First-principles data

According to transition-state theory on optB88-vdW//r2SCAN+rVV10, 1-hexyne adsorbed on methylated amorphous SiO2 (a model of SiOCH), with 2.8 Si-CH3 and 1.4 OH per nm² (1.45 nm² cell) (remark: not checked against measurements; one patch of a glass that a learned potential made; the slab may have a lower form) has a molecular desorption activation energy from the local Arrhenius slope at 250 °C of 0.87 eV, a common logarithm of k_des in s⁻¹ for the molecularly adsorbed species leaving intact at 150 °C of 6.8, a common logarithm of k_des in s⁻¹ for the molecularly adsorbed species leaving intact at 250 °C of 8.8, a common logarithm of k_des in s⁻¹ for the molecularly adsorbed species leaving intact at 350 °C of 10.1 and a common logarithm of k_des in s⁻¹ for the molecularly adsorbed species leaving intact at 450 °C of 11.1.
According to transition-state theory on ωB97M-V//r2SCAN+rVV10, Mo(CO)6 adsorbed on a full inhibitor layer of trichloro(propyl)silane (bound by Si(nPr)Cl3 + H* → SiC3H7Cl2* + HCl; 2.6 per nm²) on amorphous Si3N4 with 4.3×10¹⁴ cm⁻² NH2 and 4.3×10¹⁴ cm⁻² NH (1.16 nm² supercell) (remark: not checked against measurements; one patch of a glass that a learned potential made; the slab has a lower form; with estimated vibrations) has a molecular desorption activation energy from the local Arrhenius slope at 250 °C of 0.56 eV, a common logarithm of k_des in s⁻¹ for the molecularly adsorbed species leaving intact at 150 °C of 9.7, a common logarithm of k_des in s⁻¹ for the molecularly adsorbed species leaving intact at 250 °C of 11.0 and a common logarithm of k_des in s⁻¹ for the molecularly adsorbed species leaving intact at 350 °C of 11.8.